Computed values

Formula & Symmetry & Functional & Result \\
\hline
La3IrAg2 & Cmmm & DFT-r2SCAN & g(E_F) 0.83 per eV per atom \\
LaMg₂Ga & Cmcm, orthorhombic & DFT-r2SCAN & d_NN(Mg–Ga) 2.84 angstrom; d_NN(La–Ga) 3.21 angstrom \\
MgMn₂Ge₄O₁₂ & C2, monoclinic & r²SCAN+U & elastic constant C46 -9.5 GPa \\
YAsP₄ & P2₁/m, monoclinic & DFT-r2SCAN & energy separation between the two highest valence bands 0.11 eV \\
Pd(NO₃)₂·2H₂O & P2₁/c, monoclinic & r²SCAN+rVV10 & electron DOS effective mass 7.6 mₑ; conduction band effective density of states N_c at 300 K 5.2e+20 cm^-3; energy of the next conduction band above the lowest one 0.00 eV; effective mass (holes) 31 mₑ; hole DOS mass m_dh 26 mₑ; effective valence band density of states (300 K) 3.2e+21 cm^-3 \\
Y₂PdPt & Pmn2₁, orthorhombic & DFT-r2SCAN & elastic constant C44 31.8 GPa; elastic constant C55 43.0 GPa; elastic constant C66 40.5 GPa \\
NiRhP₆ & C2/m, monoclinic & DFT-r2SCAN & E_form -0.47 eV/atom \\
Rb₂In₂As₂O & C2/m, monoclinic & r²SCAN+rVV10 shifted to the HSE06 gap & calculated excess of the optical onset over the energy gap 0.04 eV; photon energy at which the direct absorption coefficient reaches 10 μm⁻¹ 2.74 eV; direct absorption coefficient at 589 nm 4.3 per μm; photovoltaic efficiency limit of a 0.5 μm film from direct optical transitions 28.2 % \\
CuFe(PO4)2 & R3 & r²SCAN+U & average volume per atom 11.7 Å3/atom \\
V₂RhGa & I4/mmm, tetragonal & DFT-r2SCAN & interband imaginary permittivity ε″ at 0.5 eV 36; interband imaginary permittivity ε″ at 0.75 eV 43; interband imaginary permittivity ε″ at 1 eV 48; interband imaginary permittivity ε″ at 1.25 eV 43; interband imaginary permittivity ε″ at 1.5 eV 36; interband imaginary permittivity ε″ at 2 eV 34 \\
BaSr₇Cu₂Co₆O₂₄ & Amm2, orthorhombic & r²SCAN+U & local magnetic moment on Cu -0.19 Bohr magnetons \\
CsRbGeOS₂ & C2/m, monoclinic & r²SCAN+rVV10 shifted to the HSE06 gap & refractive index along the b axis at 589 nm 1.77; refractive index at 589 nm at 56° to the c axis 1.86; refractive index at 589 nm for light polarized at 18° to a 1.99 \\